Simulation summary

Calculations on the reaction Ru(acac)2(CO)2 → Ru(acac)2(CO)* + CO (Ru(acac)2(CO)2 = bis(acetylacetonato)dicarbonylruthenium) on amorphous TiO2 with 4.1 OH per nm² (1.46 nm² cell) with optB88-vdW//r2SCAN+rVV10 (remark: r2SCAN+rVV10 missed its lab check on barriers; a lower, reacted state exists; one patch of a glass that a learned potential made) yield an activation barrier relative to the adsorbed state of 1.54 eV.
Calculations on the reaction O-H* + SiH3Cl → O-SiH3* + HCl on amorphous HfO2 with 6.7 OH per nm² (1.19 nm² cell) with ωB97M-V//r2SCAN+rVV10 (remark: r2SCAN+rVV10 missed its lab check on barriers; a lower path may exist; one patch of a glass that a learned potential made; other bonds change too) yield an activation barrier relative to the adsorbed state of 0.91 eV and an apparent barrier (transition state vs. separated reactants) of 0.29 eV.
Calculations on the reaction N-H* + Ru(EtCp)2 → N-Ru(EtCp)* + EtCpH (Ru(EtCp)2 = bis(ethylcyclopentadienyl)ruthenium) at a full inhibitor layer of 1,2-ethanedithiol (bound by ethanedithiol + NH2* → C2H5S2* + NH3; 3.4 per nm²) on amorphous Si3N4 with surface densities of 4.3 NH2 and 4.3 NH per nm² (1.16 nm² cell) with rev-vdW-DF2//r2SCAN+rVV10 (remark: not checked against measurements; an unconfirmed saddle; crowded by its periodic images; its edge-sharing tetrahedra may be unusually reactive; one patch of a glass that a learned potential made; the reference layer relaxed to a lower form; the slab has a lower form) yield an activation barrier relative to the adsorbed state of 3.33 eV.
With optB88-vdW//r2SCAN+rVV10, we obtain for the reaction Mo(cht)(CO)3 → C10H7MoO3* + H* (by C-H scission, on the surface's metal atoms; Mo(cht)(CO)3 = tricarbonyl(cycloheptatriene)molybdenum) on clean c-TaN(100), distorted (1.54 nm² cell) (remark: r2SCAN+rVV10 missed its lab check on barriers; a structure isn't fully relaxed; its electronic state is in doubt; the adsorbed molecule has a nearly broken bond; the ideal slab's distortion is peculiar to this cell) an activation barrier relative to the adsorbed state of 0.96 eV.
Calculations on the reaction O-H* + RuCpEt(CO)2 → O-RuEt(CO)2* + CpH (RuCpEt(CO)2 = dicarbonyl(cyclopentadienyl)(ethyl)ruthenium) on (0001) surface of wurtzite CoO bearing 5.7 bridging OH groups per square nanometre, representing cobalt native oxide (1.40 nm² cell) with rev-vdW-DF2//r2SCAN+rVV10 (remark: r2SCAN+rVV10 missed its lab check on barriers; this method nearly closes the oxide's gap) yield an activation barrier relative to the adsorbed state of 0.99 eV and an apparent barrier (transition state vs. separated reactants) of 0.46 eV.
With r2SCAN+rVV10, we obtain for the reaction C4H9S* → C4H9* + S* at a full inhibitor layer of butanethiol (bound by BuSH → C4H9S* + H*; 2.5 per nm²) on bare TiC(100) (1.21 nm² cell) (remark: this method missed its lab check on layers' densities and losses) a reaction barrier of 0.72 eV.
Calculations on the reaction OMe* + HfCl4 → Cl* + HfCl3(OMe) on α-cristobalite SiO2(101) with 4.9 OCH3 per nm² (1.63 nm² cell) with r2SCAN+rVV10 (remark: this method missed its lab check on barriers) yield an activation barrier relative to the adsorbed state of 1.39 eV and an apparent barrier (transition state vs. separated reactants) of 0.32 eV.
With r2SCAN+rVV10, we obtain for the reaction O-H* + Ru(dmpd)2 → O-Ru(dmpd)* + Hdmpd (Ru(dmpd)2 = bis(2,4-dimethylpentadienyl)ruthenium) on a-Al2O3 with a surface OH coverage of 7.2 per nm² (2.22 nm² cell) (remark: this method missed its lab check on barriers; a lower path may exist; one patch of a glass that a learned potential made; the saddle may be that of another motion; the slab has a lower form) an activation barrier relative to the adsorbed state of 1.26 eV and an apparent barrier (transition state vs. separated reactants) of 0.09 eV.
With r2SCAN+rVV10, we obtain for the reaction MoO2Br* + H2 → MoHOBr(OH)* on Cu2O(100) with 5.6 μ-OH/nm² (a copper native-oxide model) bearing the O-MoO2Br* product of O-H* + MoO2Br2 → O-MoO2Br* + HBr (1.43 nm² cell) (remark: not checked against measurements; a lower path may exist; the path was followed in a higher electronic state) an activation barrier relative to the adsorbed state of 1.49 eV and an apparent barrier (transition state vs. separated reactants) of 1.39 eV.
With RPBE//r2SCAN+rVV10, we obtain for the reaction Si(NCO)4 → Si(NCO)3* + NCO* on pristine Ru(0001) (1.01 nm² cell) (remark: r2SCAN+rVV10 missed its lab check on barriers; a lower path may exist) an activation barrier relative to the adsorbed state of 1.01 eV and an apparent barrier (transition state vs. separated reactants) of 1.19 eV.
Calculations on the reaction C6H5S* + H2 → PhSH + H* at a full inhibitor layer of benzenethiol (bound by PhSH → C6H5S* + ½ H2; 2.8 per nm²) on pristine TiN(100) (1.78 nm² cell) with rev-vdW-DF2//r2SCAN+rVV10 (remark: r2SCAN+rVV10 missed its lab check on layers' densities and losses) yield an activation barrier relative to the adsorbed state of 0.93 eV, an apparent barrier (transition state vs. separated reactants) of 0.79 eV and an adsorbed-product state energy with respect to the isolated reactants of 0.70 eV.
With optB88-vdW//r2SCAN+rVV10, we obtain for the reaction Mo(NMe2)2(NMe2·H)* + H2 → MoH(NMe2)(NMe2·H)* + HNMe2 on amorphous Ta2O5 with 4.7 OH per nm², carrying the product of O-H* + Mo(NMe2)4 → O-Mo(NMe2)3* + HNMe2 (with further changes of bonds) (1.27 nm² cell) (remark: not checked against measurements; one patch of a glass that a learned potential made; the precursor's own reaction is doubtful; the slab has a lower form) an activation barrier relative to the adsorbed state of 1.05 eV, an apparent barrier (transition state vs. separated reactants) of 0.87 eV, an adsorbed-product state energy with respect to the isolated reactants of 0.00 eV, a reaction energy including product desorption, relative to the separated reactants of 0.85 eV and a gaseous product desorption energy of 0.84 eV.
With r2SCAN+rVV10, we obtain for the reaction C3H9OSi* + H2O → C3H10OSi + OH* at a full inhibitor layer of (dimethylamino)trimethylsilane (bound by SiMe3(NMe2) + H* → SiC3H9* + C2H7N; 2.5 per nm²) on disordered RuO2 layer on Ru(0001), with 3.8 OH per nm² (a model of ruthenium's native oxide) (1.57 nm² cell) (remark: this method missed its lab check on layers' densities and losses; a higher saddle may lie on the way; one patch of a glass that a learned potential made) an activation barrier relative to the adsorbed state of 1.21 eV and an apparent barrier (transition state vs. separated reactants) of 0.25 eV.
With optB88-vdW//r2SCAN+rVV10, we obtain for the reaction MoO2Br* + H2 → MoHO2* + HBr on amorphous MoO3 (OH coverage 4.1 nm⁻²) as native molybdenum oxide, functionalized via O-H* + MoO2Br2 → O-MoO2Br* + HBr (1.46 nm² cell) (remark: not checked against measurements; one patch of a glass that a learned potential made; the precursor's own reaction is doubtful) an activation barrier relative to the adsorbed state of 1.37 eV, an apparent barrier (transition state vs. separated reactants) of 1.27 eV, an adsorbed-product state energy with respect to the isolated reactants of 1.01 eV, a reaction energy including product desorption, relative to the separated reactants of 1.40 eV, an overall reaction energy, separated reactants to separated products (annealed surface) of 1.23 eV and a gaseous product desorption energy of 0.39 eV.
Calculations on the reaction Ru(C5H5)Et(CO)* + H2 → RuHEt(CO)* + CpH on AlN(0001), with NH2 on three in four of the top Al atoms and NH3 on the rest, carrying the product of RuCpEt(CO)2 → Ru(C5H5)Et(CO)* + CO (1.00 nm² cell) with HSE06-D3(BJ)//r2SCAN+rVV10 (remark: not checked against measurements; the polar slab has an unscreened field; the precursor's own reaction is doubtful) yield an activation barrier relative to the adsorbed state of 0.85 eV, an apparent barrier (transition state vs. separated reactants) of 0.75 eV and a reaction energy including product desorption, relative to the separated reactants of 1.10 eV.
Calculations on the reaction Ge-H* + Hf(NEtMe)4 → Ge-Hf(NEtMe)3* + HNEtMe (Hf(NEtMe)4 = tetrakis(ethylmethylamido)hafnium) on dimerized (100) face of Si0.5Ge0.5 (2×1 reconstruction, every dimer atom singly H-terminated) (1.22 nm² cell) with rev-vdW-DF2//r2SCAN+rVV10 (remark: r2SCAN+rVV10 missed its lab check on barriers; crowded by its periodic images; one random arrangement of the alloy) yield an activation barrier relative to the adsorbed state of 0.27 eV and an apparent barrier (transition state vs. separated reactants) of -0.51 eV.
Calculations on the reaction Ru(EtCp)2 → C14H17Ru* + H* (by C-H scission; Ru(EtCp)2 = bis(ethylcyclopentadienyl)ruthenium) at a full inhibitor layer of bis(dimethylamino)dimethylsilane (bound by SiMe2(NMe2)2 → SiC6H17N2* + ½ H2; 0.7 per nm²) on pristine Co(0001) (1.47 nm² cell) with optB88-vdW//r2SCAN+rVV10 (remark: not checked against measurements; the inhibitors move aside, over an unknown barrier) yield an activation barrier relative to the adsorbed state of 0.43 eV.
With r2SCAN+rVV10, we obtain for the reaction Ru(tmm)(CO)3 → Ru(tmm)(CO)2* + CO* (Ru(tmm)(CO)3 = tricarbonyl(trimethylenemethane)ruthenium) on pristine Cu(110) (1.08 nm² cell) (remark: this method missed its lab check on barriers; a higher saddle may lie on the way; the adsorbed molecule has a nearly broken bond) an activation barrier relative to the adsorbed state of 0.85 eV.
Calculations on the reaction Mo(cht)(CO)2* + H2 → Mo(cht)(CO)(H2)* + CO on Si(100)-(2×1), with one H on each dimer atom, carrying the product of Mo(cht)(CO)3 → Mo(cht)(CO)2* + CO (1.18 nm² cell) with optB88-vdW//r2SCAN+rVV10 (remark: not checked against measurements; the saddle may be that of another motion) yield an activation barrier relative to the adsorbed state of 1.87 eV and an apparent barrier (transition state vs. separated reactants) of 1.79 eV.
Calculations on the reaction O-H* + Ru(EtCp)2 → O-Ru(EtCp)* + EtCpH (Ru(EtCp)2 = bis(ethylcyclopentadienyl)ruthenium) on GaN(0001) with 3/4 ML OH and 1/4 ML H2O on the top-layer Ga atoms (1.05 nm² cell) with rev-vdW-DF2//r2SCAN+rVV10 (remark: r2SCAN+rVV10 missed its lab check on barriers; a lower path may exist; the polar slab has an unscreened field; the slab has a lower form) yield an activation barrier relative to the adsorbed state of 2.41 eV and an apparent barrier (transition state vs. separated reactants) of 1.74 eV.
With r2SCAN+rVV10, we obtain for the reaction [C4H10O3P]H* + MoF6 → [C4H10O3P]MoF5* + HF at a full inhibitor layer of butylphosphonic acid (bound by BuPO3H2 → PC4H10O3* + ½ H2; 5.4 per nm²) on pristine W(110) (1.48 nm² cell) (remark: not checked against measurements; an unconfirmed saddle; its electronic state is in doubt; the adsorbed precursor is ionized, so this holds only at about one per cell) an activation barrier relative to the adsorbed state of 1.09 eV.
Calculations on the reaction Si-H* + HfCp(NMe2)3 → Si-NMe2* + HfH(C5H5)(NMe2)2 (HfCp(NMe2)3 = (cyclopentadienyl)tris(dimethylamido)hafnium) on 4H-SiC(0001):H (one Si–H bond per topmost Si) (0.98 nm² cell) with optB88-vdW//r2SCAN+rVV10 (remark: r2SCAN+rVV10 missed its lab check on barriers; on the hexagonally stacked one of this polytype's two terraces) yield an activation barrier relative to the adsorbed state of 2.98 eV and an apparent barrier (transition state vs. separated reactants) of 2.15 eV.
With optB88-vdW//r2SCAN+rVV10, we obtain for the reaction MoCl5 → MoCl4* + Cl* at a full inhibitor layer of aniline (bound by aniline → C6H6N* + H*; 3.6 per nm²) on CoSi2(111) terminating in a Si-Co-Si sandwich layer, without adsorbates (1.10 nm² cell) (remark: not checked against measurements; an unconfirmed saddle; the adsorbed precursor is ionized, so this holds only at about one per cell) an activation barrier relative to the adsorbed state of 0.66 eV.
Calculations on the reaction MoCl5 → MoCl4* + Cl* on bare β-Mo2N(001) (1.44 nm² cell) with optB88-vdW//r2SCAN+rVV10 (remark: r2SCAN+rVV10 missed its lab check on barriers; its electronic state is in doubt; r2SCAN+rVV10's magnetism here may be an artefact; the slab has a lower form) yield an activation barrier relative to the adsorbed state of 0.30 eV and an apparent barrier (transition state vs. separated reactants) of -6.12 eV.